DFT results

In2Sr (P6_3/mmc, no. 194) | DFT (r2SCAN) | L* value: 86 | CIELAB a*: 1 | CIELAB b*: 4 | CIE 1976 a,b chroma: 4